Calculations on orthorhombic Pd<sub>2</sub>PtSe<sub>4</sub> (Imma, #74) with r²SCAN yield a Pd 4d orbital occupancy per atom of 9.0, a barycentre of the filled part of the Pd 4d band referenced to the Fermi energy of -3.38 eV, a Pt 5d orbital occupancy per atom of 8.5, a barycentre of the filled part of the Pt 5d band referenced to the Fermi energy of -4.36 eV, a Se 4p orbital occupancy per atom of 4.3 and a barycentre of the filled part of the Se 4p band referenced to the Fermi energy of -4.15 eV. Calculations on C14H15NO4 (P-1) with r2SCAN+rVV10 yield a C 2p orbital occupancy per atom of 2.7, a normalized first moment of the occupied C 2p projected density of states about the VBM of -5.19 eV, a H 1s orbital occupancy per atom of 0.7, a normalized first moment of the occupied H 1s projected density of states about the VBM of -5.45 eV, an O 2p orbital occupancy per atom of 4.6 and a normalized first moment of the occupied O 2p projected density of states about the VBM of -4.58 eV. Calculations on tetragonal Ni<sub>9</sub>CuSn<sub>2</sub> (P4/mmm, #123) with r²SCAN yield a Sn 5p orbital occupancy per atom of 3.0 and a barycentre of the filled part of the Sn 5p band referenced to the Fermi energy of -4.57 eV. With r²SCAN, we obtain for rhombohedral Ti<sub>3</sub>VSe<sub>6</sub> (R-3, #148) a Ti 3d orbital occupancy per atom of 2.7, a barycentre of the filled part of the Ti 3d band referenced to the Fermi energy of -2.81 eV, a V 3d orbital occupancy per atom of 3.8, a barycentre of the filled part of the V 3d band referenced to the Fermi energy of -1.73 eV, a Se 4p orbital occupancy per atom of 4.6 and a barycentre of the filled part of the Se 4p band referenced to the Fermi energy of -3.67 eV.